tetragonal BaW₄N₅ (P4/mmm) was studied in r2SCAN+rVV10, where its K0 equals 202 GPa.
NaZn13-type LaCu₁₃ was studied in r2SCAN, where its E_f equals -0.1 eV per atom.